Simulation summary

* PdSeICl [P-1]: r2SCAN+rVV10 cell length a 4.112 Å, unit-cell edge length b 6.602 Å, c-axis lattice parameter 8.606 Å, density 5.388 g/cm^3, mean nearest-neighbor separation 2.451 Å, mean interlayer distance 7.989 Å
* Ti3B3N [No. 63]: DFT (r2SCAN) cell length a 3.178 Å, unit-cell edge length b 27.52 Å, c-axis lattice parameter 3.015 Å, density 4.788 g/cm^3, mean nearest-neighbor separation 1.945 Å, shortest interatomic distance 1.746 Å